Computed values

1. hydroxylated anatase TiO2(001), OH_t density = 4.7 nm⁻² (t = terminal), reaction O-TiBr3* + H2O → O-TiBr2(OH)* + HBr (co-reactant's ligand exchange; following O-H* + TiBr4 → O-TiBr3* + HBr; the grafted Ti is bonded to one O and one OH of the surface), slab model with a 1.28 nm² lateral cell: ωB97M-V//r2SCAN+rVV10 (remark: not checked against measurements) reactant adsorption energy (negative if bound) -0.90 eV, E(separated products) − E(separated reactants) 0.03 eV, reaction energy at the most stable site found, from separated reactants to separated products -0.24 eV, ΔE_rxn from the separated reactants to the adsorbed products, prior to desorption -0.33 eV, desorption energy of the gaseous product 0.36 eV